Computed values

Crystal	Symmetry	Functional	Remark	Formation energy [eV/atom]
TiPt3	I4/mmm	DFT-r2SCAN	-	-0.88
Ag2CdGeSe2S2	C2	PET-MAD-S 1.6+D3(BJ) (machine-learned potential)	-	-0.42
CsRbHfCl2I4	Cm	DFT-r2SCAN	-	-1.81
RbZnScBr6	P312	DFT-PBEsol	-	-1.58
Hf2TiAl	P4/mmm	DFT-PBEsol	-	-0.24
V6IrNi	Pm-3	OFR2	-	-0.34
Ba2MgMoO6	Fm-3m	DFT-PBEsol	-	-2.74
CaRhCl6	R-3m	AM05	doubtful: it includes the strain energy of another functional's geometry	-1.10
Cs6OTe2	Fm-3m	DFT-HSE06	-	-1.10
Y2Se3	C2/m	DFT-PBEsol	-	-1.90
VRh2Ga	P4/mmm	DFT-PBEsol	-	-0.56
Hf3TiSe5Te3	P3m1	DFT-HSE06	doubtful: it includes the strain energy of another functional's geometry	-1.26
LaOs2B2	Fddd	DFT-PBEsol	-	-0.41
Co4Ti3Fe	Im-3m	vdW-DF-cx	-	-0.30
NbW3TiC5	P3m1	WC	doubtful: it includes the strain energy of another functional's geometry	-0.24
V4FeMo3	Fmmm	SevenNet-0 (machine-learned potential)	-	-0.04
Ti2Ru	P-3m1	r²SCAN+rVV10	-	-0.54
SnHg3ZnTe5	R3m	DFT-PBEsol	-	-0.13
Mg2PtAg	P4/mmm	optB88-vdW	-	-0.61
HfMoS4	Pm	SCAN+rVV10	-	-1.18
BaCa2SrTaNbO9	P3m1	DFT-PBEsol	-	-2.94
CaPtAl2	R3m	WC	doubtful: it includes the strain energy of another functional's geometry	-0.76
LuBiV2O8	I-4m2	DFT-PBEsol	-	-2.55
Ag2CdSiTe4	I-42m	vdW-DF-cx	doubtful: it includes the strain energy of another functional's geometry	-0.07